First-principles data

Calculations on the reaction Al(N(CH3)2)(C2H5)2* → Al(N(CH3)2)(C2H5)* + C2H5* on Al-terminated Al3Ti(110) with harmonic transition-state theory on r2SCAN+rVV10//rev-vdW-DF2 (remark: the same calculation in rev-vdW-DF2 missed its lab check on barriers; the saddle is mainly another motion than the bond's breaking) yield a log10 k_f(200 °C) in s⁻¹ of 10.2, a log10 k_f(300 °C) in s⁻¹ of 10.4, a log10 k_f(400 °C) in s⁻¹ of 10.6, a log10 k_b (s⁻¹ per site, unit coverages) at 300 °C of 8.0 and a reactive sticking coefficient at 300 °C (log10) of 0.0.

Calculations on CH2CH* → CH2C* + H* on Mo(110) with harmonic transition-state theory on RPBE//rev-vdW-DF2 yield a log10 k_f(200 °C) in s⁻¹ of 7.1, a log10 k_f(300 °C) in s⁻¹ of 8.3, a log10 k_f(400 °C) in s⁻¹ of 9.1 and a log10 k_b (s⁻¹ per site, unit coverages) at 300 °C of 5.5.

With harmonic transition-state theory on RPBE//rev-vdW-DF2, we obtain for the elementary step CH3C* → CH2C* + H* on the Si-terminated (210) surface of TiSi (cell with b < c < a) a log10 k_f(200 °C) in s⁻¹ of 7.3, a log10 k_f(300 °C) in s⁻¹ of 8.3, a log10 k_f(400 °C) in s⁻¹ of 9.1 and a log10 k_b (s⁻¹ per site, unit coverages) at 300 °C of 10.8.

With harmonic transition-state theory on RPBE//rev-vdW-DF2, we obtain for the reaction Ir(MeCp)(cod)* + O* → Ir(cod)* + cyclo[C(CH3)(O)CHCHCHCH]* on Ir(111) (cod: 1,5-cyclooctadiene) (remark: the path may rise further; only an estimate, as no saddle converged) a log10 of the site-normalized forward rate constant in s⁻¹ at unit coverages, 200 °C of -2.4, a log10 of the site-normalized forward rate constant in s⁻¹ at unit coverages, 300 °C of 0.1, a log10 of the site-normalized forward rate constant in s⁻¹ at unit coverages, 400 °C of 1.8 and a log10 k_b (s⁻¹ per site, unit coverages) at 300 °C of -13.6.

Calculations on the reaction cyclo[CH(SiCl)CHCHCHCH]* → (Cp)* + SiCl* on Si-terminated NiSi2(111) with harmonic transition-state theory on r2SCAN+rVV10//rev-vdW-DF2 (remark: the same calculation in rev-vdW-DF2 missed its lab check on barriers) yield a log10 k_f(200 °C) in s⁻¹ of 5.3, a log10 k_f(300 °C) in s⁻¹ of 6.9, a log10 k_f(400 °C) in s⁻¹ of 8.0 and a log10 k_b (s⁻¹ per site, unit coverages) at 300 °C of 8.7.

Calculations on the reaction SiHCH3* → SiCH3* + H* on Si-terminated hexagonal MoSi2(10-11) with harmonic transition-state theory on optB88-vdW//rev-vdW-DF2 (remark: the same calculation in rev-vdW-DF2 missed its lab check on barriers; no saddle was found on the path) yield a log10 k_f(200 °C) in s⁻¹ of 12.9, a log10 k_f(300 °C) in s⁻¹ of 13.1, a log10 k_f(400 °C) in s⁻¹ of 13.1 and a log10 k_b (s⁻¹ per site, unit coverages) at 300 °C of 8.7.

With harmonic transition-state theory on r2SCAN+rVV10//rev-vdW-DF2, we obtain for CH2CC* → CHCC* + H* on Al/Ni-terminated NiAl(110) (remark: the same calculation in rev-vdW-DF2 missed its lab check on barriers) a log10 k_f(200 °C) in s⁻¹ of 1.1, a log10 k_f(300 °C) in s⁻¹ of 3.2, a log10 k_f(400 °C) in s⁻¹ of 4.7 and a log10 k_b (s⁻¹ per site, unit coverages) at 300 °C of 4.4.

With harmonic transition-state theory on rev-vdW-DF2, we obtain for the reaction NH* + O* → OH* + N* on Si-terminated CoSi2(111) precovered with 16.1 Si per nm² (1.12 nm² cell) (remark: this method missed its lab check on clean surfaces' barriers) a log10 of the site-normalized forward rate constant in s⁻¹ at unit coverages, 200 °C of 8.9, a log10 of the site-normalized forward rate constant in s⁻¹ at unit coverages, 300 °C of 9.6 and a log10 of the site-normalized forward rate constant in s⁻¹ at unit coverages, 400 °C of 10.1.